Simulation summary

* ZrWSe4 (Pc): PW91 N(E) within ~0.4 eV of E_F 0.506 states/eV per atom
* InLi3O2 (R-3m): GGA-PBE m_e* 0.64 m_e